Computed values

bare TiN(100) slab, reaction MoO2Cl2 → MoO2Cl* + Cl* at a full inhibitor layer of hexafluoroacetylacetone (enol) (bound by Hhfac → C5HO2F6* + ½ H2; 2.8 per nm²), 1.78 nm² surface unit cell
functional: r2SCAN+rVV10
remark: an unconfirmed saddle
reacting Mo–Cl bond distance at the saddle point: 4.14 Å
reacting Cl–Ti bond distance at the saddle point: 2.29 Å

clean W(110) surface, reaction MoCl5 → MoCl4* + Cl* at a full inhibitor layer of 1,2-ethanedithiol (bound by ethanedithiol → C2H4* + 2 S* + H2; 2.0 per nm²), less one molecule per cell,, 1.48 nm² surface unit cell
functional: r2SCAN+rVV10
remark: the inhibitors move aside, over an unknown barrier
reacting Mo–Cl bond distance at the saddle point: 2.75 Å
reacting Mo–W bond distance at the saddle point: 2.78 Å
reacting Cl–W bond distance at the saddle point: 2.50 Å